{"formula": "Mo2Cr4O9", "sg": "P-3c1", "xc": "r2SCAN+U", "calculated band-gap energy [eV]": 2.79}
{"formula": "AuCd2Ag8GdGe4Te8Se8", "sg": "C2", "xc": "hybrid DFT (HSE06)", "calculated band-gap energy [eV]": 1.00}
{"formula": "CsCl-type ZnZr", "xc": "DFT (r2SCAN)", "calculated band-gap energy [eV]": 0.00}
{"formula": "ZrYF7", "sg": "P2_1", "xc": "hybrid DFT (HSE06)", "calculated band-gap energy [eV]": 8.42}
{"formula": "CsHf2Ge2S2", "sg": "I4/mmm", "xc": "r2SCAN+rVV10", "calculated band-gap energy [eV]": 0.00}
{"formula": "Ni12FeO13", "sg": "I4/m", "xc": "r2SCAN+U", "calculated band-gap energy [eV]": 2.02}
{"formula": "GaSiAs", "sg": "Cmc2_1", "xc": "hybrid DFT (HSE06)", "calculated band-gap energy [eV]": 1.35}
{"formula": "Ni4MnTh", "sg": "Cmmm", "xc": "DFT (r2SCAN)", "calculated band-gap energy [eV]": 0.00}